Computed values

Crystal	Space group	System	Functional	Remark	Strain-induced change in total energy [meV atom⁻¹]	Average in-plane stress (tensile positive) [GPa]
Pb2ZrTiO6	Pmm2	-1% biaxial strain in the (001) plane	MACE-MPA-0 (machine-learned potential)	doubtful: it relaxed to a cell whose proportions differ from the given one's by over 8%	0.459	-0.481